When face-centered cubic Pt (+1% uniaxial strain parallel to [001]) is calculated with hybrid DFT (HSE06), the density of states within about 0.2 eV of the Fermi level is 1.420 states/eV per atom, the mean Fermi velocity is 5.005 10⁵ m/s, the energy relative to the unstrained cell is 0.178 meV/atom and the uniaxial stress, positive in tension is 0.657 GPa. When Ga3AlN3P (space group P3m1) is calculated with hybrid DFT (HSE06), the density of states within about 0.2 eV of the Fermi level is 0.038 states/eV per atom, the shear modulus (Hill average) is 80.34 GPa, the Young's modulus (Hill average) is 204.7 GPa, the elastic constant C11 is 255.4 GPa, the elastic constant C12 is 99.48 GPa and the elastic constant C13 is 81.38 GPa. When TaWNb$_{2}$P$_{4}$ (space group Fmm2) (lattice fixed to that of TaWMo$_{2}$P$_{4}$) is calculated with r2SCAN+SOC, the density of states within about 0.2 eV of the Fermi level is 0.276 states/eV per atom. When VS$_{2}$ (space group R3m) is calculated with r2SCAN+D3(BJ), the density of states within about 0.2 eV of the Fermi level is 0.239 states/eV per atom, the mean Fermi velocity is 1.439 10⁵ m/s, the spin polarisation near the Fermi level is -72.62 % and the largest spin moment on one atom is 0.956 μB. When IrRh (space group R-3m) is calculated with hybrid DFT (HSE06), the density of states within about 0.2 eV of the Fermi level is 0.823 states/eV per atom and the mean Fermi velocity is 7.899 10⁵ m/s. When Hg$_{2}$Zn (space group P-3m1) is calculated with optB88-vdW (remark: doubtful: it relaxed to a cell whose proportions differ from the given one's by over 8%), the density of states within about 0.2 eV of the Fermi level is 0.305 states/eV per atom and the mean Fermi velocity is 11.91 10⁵ m/s. When BaSrPdAl (space group R3m) is calculated with optB86b-vdW, the density of states within about 0.2 eV of the Fermi level is 0.955 states/eV per atom and the mean Fermi velocity is 3.134 10⁵ m/s. When Zr2TiSb (space group P4/mmm) is calculated with r2SCAN+D3(BJ)-ATM, the density of states within about 0.2 eV of the Fermi level is 0.978 states/eV per atom and the mean Fermi velocity is 3.457 10⁵ m/s.